Computed values

TeSe<sub>2</sub> [C2/m], 2D sheet, layer count 4
functional: r²SCAN+D3(BJ)
cleavage energy: 0.37 J/m2